Calculated properties

HISS gives O vacancy near the amorphous Hf0.5Zr0.5O2/amorphous SiO2 interface (distance from interface 1 into the amorphous Hf0.5Zr0.5O2: 1.2 Å) (remark: one site in one model; a nearby site is lower; a lower state of another sort isn't counted; a lower structure may be missing; the same calculation in HSE06 missed its lab check) a transition level above valence band of amorphous Hf0.5Zr0.5O2 (+2/0) of 4.49 eV.